First-principles data

CoAgAl4 [R-3m], (11-20) surface, 4.1 Å film by AM05 (remark: doubtful: it includes the strain energy of another functional's geometry) → γ_surf 1.40 J/m²
CsNiCl3-type CsCdBr3 (10-10) surface, film 13.2 angstroms in thickness by RPBE (remark: doubtful: it includes the strain energy of another functional's geometry) → γ_surf 0.07 J/m²